According to DFT-r2SCAN, hexagonal AlCuZr [P6̄2m] has an Im ε_inter at ħω = 0.5 eV of 46, an Im ε_inter at ħω = 0.75 eV of 48, an Im ε_inter at ħω = 1 eV of 50, an Im ε_inter at ħω = 1.25 eV of 37, an Im ε_inter at ħω = 1.5 eV of 29 and an Im ε_inter at ħω = 2 eV of 23.
According to DFT-r2SCAN, cubic PtCoV₆ [Pm3̄] has an Im ε_inter at ħω = 0.5 eV of 99, an Im ε_inter at ħω = 0.75 eV of 81, an Im ε_inter at ħω = 1 eV of 60, an Im ε_inter at ħω = 1.25 eV of 62, an Im ε_inter at ħω = 1.5 eV of 57 and an Im ε_inter at ħω = 2 eV of 41.
According to r²SCAN+rVV10, WTe2 [C2/m] has an Im ε_inter at ħω = 0.5 eV of 13, an Im ε_inter at ħω = 0.75 eV of 11, an Im ε_inter at ħω = 1 eV of 10, an Im ε_inter at ħω = 1.25 eV of 9.3, an Im ε_inter at ħω = 1.5 eV of 9.3 and an Im ε_inter at ħω = 2 eV of 6.8.
According to DFT-r2SCAN, tetragonal Ag₂Pt₅Fe [I4/mmm] has an Im ε_inter at ħω = 3 eV of 13 and an Im ε_inter at ħω = 5 eV of 5.0.
According to DFT-r2SCAN, Sr2YPt4In3 [P-4m2] has an Im ε_inter at ħω = 3 eV of 8.1 and an Im ε_inter at ħω = 5 eV of 4.8.
According to DFT-r2SCAN, monoclinic IrRhB [P2₁/m] has an Im ε_inter at ħω = 3 eV of 14 and an Im ε_inter at ħω = 5 eV of 8.8.
According to DFT-r2SCAN, MgFePt6 [P4/mmm] has an Im ε_inter at ħω = 0.5 eV of 40, an Im ε_inter at ħω = 0.75 eV of 49, an Im ε_inter at ħω = 1 eV of 54, an Im ε_inter at ħω = 1.25 eV of 43, an Im ε_inter at ħω = 1.5 eV of 47 and an Im ε_inter at ħω = 2 eV of 29.
At the DFT-r2SCAN level, HfTi6Mn2 [C2/m] shows an Im ε_inter at ħω = 3 eV of 22 and an Im ε_inter at ħω = 5 eV of 8.9.
According to DFT-r2SCAN, Sr3Cu2Si4 [C2/m] has an Im ε_inter at ħω = 3 eV of 11 and an Im ε_inter at ħω = 5 eV of 6.5.
At the DFT-r2SCAN level, monoclinic Ag₂PdMg₈ [C2/m] shows an Im ε_inter at ħω = 0.5 eV of 119, an Im ε_inter at ħω = 0.75 eV of 47, an Im ε_inter at ħω = 1 eV of 24, an Im ε_inter at ħω = 1.25 eV of 17, an Im ε_inter at ħω = 1.5 eV of 17 and an Im ε_inter at ħω = 2 eV of 19.
At the DFT-r2SCAN level, Sr4SnRuO8 [P4/mmm] shows an Im ε_inter at ħω = 3 eV of 1.4 and an Im ε_inter at ħω = 5 eV of 1.4.
At the DFT-r2SCAN level, orthorhombic Sn₄RhY₂ [Amm2] shows an Im ε_inter at ħω = 0.5 eV of 39, an Im ε_inter at ħω = 0.75 eV of 39, an Im ε_inter at ħω = 1 eV of 32, an Im ε_inter at ħω = 1.25 eV of 20, an Im ε_inter at ħω = 1.5 eV of 16 and an Im ε_inter at ħω = 2 eV of 21.
According to DFT-r2SCAN, tetragonal Al₄V₂Nb [I4/mmm] has an Im ε_inter at ħω = 3 eV of 17 and an Im ε_inter at ħω = 5 eV of 12.
At the DFT-r2SCAN level, Ba2RhN2 [I4/mmm] shows an Im ε_inter at ħω = 3 eV of 8.2 and an Im ε_inter at ħω = 5 eV of 3.4.
At the DFT-r2SCAN level, La6Sn2CN [Fm-3m] shows an Im ε_inter at ħω = 0.5 eV of 1.5, an Im ε_inter at ħω = 0.75 eV of 22, an Im ε_inter at ħω = 1 eV of 30, an Im ε_inter at ħω = 1.25 eV of 13, an Im ε_inter at ħω = 1.5 eV of 7.6 and an Im ε_inter at ħω = 2 eV of 13.
According to r²SCAN+rVV10, Pt2RhTe6 [C2/m] has an Im ε_inter at ħω = 3 eV of 13 and an Im ε_inter at ħω = 5 eV of 8.6.
At the DFT-r2SCAN level, orthorhombic Cu₂NiHf₃ [Cmmm] shows an Im ε_inter at ħω = 0.5 eV of 77, an Im ε_inter at ħω = 0.75 eV of 42, an Im ε_inter at ħω = 1 eV of 35, an Im ε_inter at ħω = 1.25 eV of 22, an Im ε_inter at ħω = 1.5 eV of 17 and an Im ε_inter at ħω = 2 eV of 14.
According to DFT-r2SCAN, orthorhombic Zn₅Rh₆Ge [Cmmm] has an Im ε_inter at ħω = 0.5 eV of 28, an Im ε_inter at ħω = 0.75 eV of 17, an Im ε_inter at ħω = 1 eV of 14, an Im ε_inter at ħω = 1.25 eV of 13, an Im ε_inter at ħω = 1.5 eV of 13 and an Im ε_inter at ħω = 2 eV of 15.
According to DFT-r2SCAN, orthorhombic Ag₃Y₃La₂ [Immm] has an Im ε_inter at ħω = 0.5 eV of 74, an Im ε_inter at ħω = 0.75 eV of 53, an Im ε_inter at ħω = 1 eV of 38, an Im ε_inter at ħω = 1.25 eV of 26, an Im ε_inter at ħω = 1.5 eV of 22 and an Im ε_inter at ħω = 2 eV of 14.
According to DFT-r2SCAN, tetragonal Fe₂ErGe₂ [I4/mmm] has an Im ε_inter at ħω = 3 eV of 10 and an Im ε_inter at ħω = 5 eV of 9.6.
At the DFT-r2SCAN level, cubic Al₃Co₂Si [Fd3̄m] shows an Im ε_inter at ħω = 3 eV of 12 and an Im ε_inter at ħω = 5 eV of 15.
At the DFT-r2SCAN level, tetragonal ZnAu₂ [I4/mmm] shows an Im ε_inter at ħω = 3 eV of 5.6 and an Im ε_inter at ħω = 5 eV of 4.4.
According to r²SCAN+rVV10, orthorhombic BiLa₃Te₂ [Immm] has an Im ε_inter at ħω = 0.5 eV of 3.9, an Im ε_inter at ħω = 0.75 eV of 1.3, an Im ε_inter at ħω = 1 eV of 0.91, an Im ε_inter at ħω = 1.25 eV of 1.4, an Im ε_inter at ħω = 1.5 eV of 1.9 and an Im ε_inter at ħω = 2 eV of 5.4.
According to DFT-r2SCAN, orthorhombic Pt₃Pd [Cmmm] has an Im ε_inter at ħω = 3 eV of 11 and an Im ε_inter at ħω = 5 eV of 4.3.